First-principles data

Q: What does DFT (PBEsol) give for the (11-20) surface of HfSiC2 (P3m1) (10.1 Å film)?
A: The VBM depth below vacuum is 3.84 eV.